Computed values

With PET-OMAD-S (machine-learned potential), we obtain for Mo2TaTi in F-43m (remark: without LO-TO splitting) a highest zone-center phonon frequency of 275 cm-1.
Calculations on CsSe4TlY2 in P-6m2 (-0.5% axial strain in the [0001] direction) with DFT (r2SCAN) (remark: without LO-TO splitting) yield a highest zone-center phonon frequency of 228 cm-1.
With hybrid DFT (HSE06), we obtain for AuCoRh2 in I-4m2 (remark: doubtful: the result may have an error that comes from the set-up or the analysis; without LO-TO splitting) a highest zone-center phonon frequency of 440 cm-1.
With SevenNet-0 (machine-learned potential), we obtain for O12Sc6W in R-3 (shear strain of +5.4% between the [1-100] and [0001] directions) (remark: without LO-TO splitting) a highest zone-center phonon frequency of 782 cm-1.